WNb$_3$S$_7$Te [Pm], at 4.5 GPa
functional: GFN1-xTB (tight binding)
density of states within about 0.4 eV of the Fermi level: 0.780 states/eV per atom

NaLi$_2$Rh$_3$S$_6$ [R$\bar{3}$], +1.6% uniaxial strain along [0001]
functional: GGA-PBEsol
volume: 16 Å³/atom

chalcopyrite CdSnAs$_2$, +3% biaxial strain in the (001) plane
functional: GGA-PBEsol
volume: 29 Å³/atom

Hf$_2$MnS$_4$ [C2/m]
functional: PBEsol+DMFT
largest lasting moment of a d shell in the paramagnet: 3.932 μB
largest instantaneous moment of a d shell: 4.012 μB

ordered CrTa$_{0.5}$Nb$_{0.5}$C$_2$ [R$\bar{3}$m], R-3m order with 20% unlike pairs
functional: r²SCAN
volume: 10 Å³/atom

Ta$_3$PbC [Cmcm]
functional: HSE
volume: 17 Å³/atom

BaCu$_4$Se$_3$ [Cmcm]
functional: BEEF-vdW
remark: doubtful: the gap is so narrow that the bands may be crossed or inverted
calculated smallest direct gap: 0.195 eV

LuLa$_3$O [Pm$\bar{3}$m]
functional: PBEsol+SOC
density of states within about 0.4 eV of the Fermi level: 0.909 states/eV per atom

HfTi2Se6 [P-31m], P-31m order with 33% unlike pairs
functional: HSE06+D3(BJ)
remark: doubtful
calculated band gap: 0.3 eV

Mn$_2$Fe$_3$Ge [P6$_3$/mmc]
functional: PET-OMat-S (machine-learned potential)
remark: without LO-TO splitting
highest zone-center phonon frequency: 373 cm-1

AgAuZnSiSe4 [I-4]
functional: LDA
calculated band gap: 0.0 eV

Pd2Cu13 [P-1]
functional: GGA-PBEsol
remark: without LO-TO splitting
highest zone-center phonon frequency: 248 cm-1

ordered TiTa$_{0.5}$Nb$_{0.5}$NiGa$_5$ [I4/mmm]
functional: SevenNet-l3i5 (machine-learned potential)
elastic constant C44: 20.94 GPa
Poisson's ratio (Hill average): 0.415
longitudinal speed of sound in a polycrystal: 4.305 km/s
transverse speed of sound in a polycrystal: 1.638 km/s
elastic Debye temperature: 221.6 K

LiY$_2$RuO$_6$ [C2/m], at 20 GPa
functional: WC
net magnetic moment: 0.3 μB/atom

CrW$_2$CN$_2$ [I4/mmm]
functional: GGA-PBEsol
formation energy: -0.1 eV/atom

Tl$_4$MnHfF$_{12}$ [R$\bar{3}$m], at 6 GPa
functional: GGA-PBEsol
volume: 15 Å³/atom